Calculated properties

## lithium iodide (LiI) (Fm-3m)
r2SCAN+D3 results
long-wavelength transverse optical (TO) phonon frequency: 146 1/cm
observed: zone-centre TO phonon = 144 cm⁻¹ (NaCl structure)